Calculated properties

- AcAt3, film, in (0001) orientation,, ~12 Å thick, outermost At replaced by I: HSE06 hybrid DFT ionisation energy 6.0 eV
- Cs2LaAgI6, (10-10) film, about 7 Å thick, with Cl for the outermost I: HSEsol ionisation energy 5.8 eV